{"formula": "V_O near the interface of an amorphous Al2O3 layer on bixbyite In2O3(001)", "case": "4.7 Å into the bixbyite In2O3 from interface 1, total charge +1, reaction: H in the O vacancy → the vacancy + H on a nearby anion", "xc": "HISS + transition-state theory with a kT/h prefactor", "remark": "one path at one site in one model; not checked against measurements", "log10 of the zero-point-corrected forward rate per second (at 125 °C)": -10.3, "log10 of the zero-point-corrected forward rate per second (at 400 °C)": -0.6, "log10 of the zero-point-corrected reverse rate per second (at 125 °C)": 3.7, "log10 of the zero-point-corrected reverse rate per second (at 400 °C)": 7.7}
{"formula": "vacant O site near the interface of (001)-oriented monoclinic HfO2 on amorphous SiO2", "case": "6.0 Å into the amorphous SiO2 from interface 1, total charge 0, reaction: Si-Si + H2 → Si-H + H-Si", "xc": "HISS + transition-state theory with a kT/h prefactor", "remark": "one path at one site in one model; an end point may not be fully relaxed; the path dips below its start; the reactants have a lower arrangement; not checked against measurements", "log10 of the zero-point-corrected forward rate per second (at 125 °C)": -21.1, "log10 of the zero-point-corrected forward rate per second (at 400 °C)": -7.0}